Task: estimate the PBEsol at r2SCAN's lattice result for Ti on Hf's site next to interstitial H in HfO2 [Pca21] (charge -2, C1 symmetry, local vibrational mode: the highest of 3).
Answer: harmonic frequency 1524 cm-1

Q: What does PBEsol give for the band of the symmetric Hf-Cl stretch of Cl bonded to Hf (one mode per cell) at the reacting site after the step HfCl3* → HfCl2* + Cl* (earlier: HfCl4 dissociates at its bond to Cl) on clean p(2×2)-reconstructed Si(100) surface with asymmetric dimers (1.2 nm² cell) (remark: the product may have lower forms)?
A: The harmonic vibrational frequency is 382 cm-1.